Calculated properties

r2SCAN predicts that triclinic Y2In2SeS5 (P1) has a V/N of 24.5 Å³/atom.